Simulation summary

We ran r2SCAN meta-GGA on Ba₃Au₃Ga [No. 12] and found that its elastic constant C46 is 1.9 GPa. When SrPd₂Al₃ [No. 191] is calculated with r2SCAN meta-GGA, the elastic constant C11 is 144 GPa, the elastic constant C12 is 65.2 GPa, the elastic constant C13 is 73.6 GPa, the elastic constant C33 is 175 GPa and the elastic constant C44 is 55.7 GPa. When C₇H₆AgN₅ [No. 14] is calculated with r2SCAN+rVV10, the elastic constant C46 is 0.0 GPa. When Zr₂Te₃ [No. 12] is calculated with r2SCAN+rVV10, the elastic constant C46 is 14.7 GPa. When Mg₂Ga₃Al₃ [No. 47] is calculated with r2SCAN meta-GGA, the elastic constant C44 is 25.0 GPa, the elastic constant C55 is 19.3 GPa and the elastic constant C66 is 28.4 GPa. We ran r2SCAN meta-GGA on UCoB₄ [No. 55] and found that its elastic constant C11 is 551 GPa, its elastic constant C12 is 81.1 GPa, its elastic constant C13 is 99.4 GPa, its elastic constant C22 is 547 GPa, its elastic constant C23 is 92.7 GPa and its elastic constant C33 is 342 GPa. We ran r2SCAN meta-GGA on ScMg₂Rh₄In [No. 123] and found that its elastic constant C11 is 245 GPa, its elastic constant C12 is 90.1 GPa, its elastic constant C13 is 107 GPa, its elastic constant C33 is 229 GPa, its elastic constant C44 is 80.6 GPa and its elastic constant C66 is 64.5 GPa. When CsGaHP₃O₁₀ [No. 13] is calculated with r2SCAN meta-GGA, the elastic constant C11 is 103 GPa, the elastic constant C12 is 15.1 GPa, the elastic constant C13 is 13.7 GPa, the elastic constant C22 is 99.8 GPa, the elastic constant C23 is 32.9 GPa and the elastic constant C33 is 110 GPa. We ran r2SCAN meta-GGA on Ta₅W₄ [No. 139] and found that its elastic constant C11 is 356 GPa, its elastic constant C12 is 185 GPa, its elastic constant C13 is 200 GPa, its elastic constant C33 is 354 GPa, its elastic constant C44 is 62.1 GPa and its elastic constant C66 is 62.3 GPa. We ran r2SCAN meta-GGA on Ba₄CaTa₃O₁₂ [No. 229] and found that its elastic constant C11 is 296 GPa, its elastic constant C12 is 85.1 GPa and its elastic constant C44 is 77.2 GPa. When C₁₄H₁₁CdClN₄S [No. 2] is calculated with r2SCAN+rVV10, the elastic constant C45 is -2.7 GPa, the elastic constant C46 is 0.7 GPa and the elastic constant C56 is 0.1 GPa. When La₄SiTe₃ [No. 13] is calculated with r2SCAN+rVV10, the elastic constant C44 is 48.8 GPa, the elastic constant C55 is 49.1 GPa, the elastic constant C66 is 33.0 GPa, the elastic constant C15 is -22.1 GPa, the elastic constant C25 is 21.1 GPa and the elastic constant C35 is -0.5 GPa.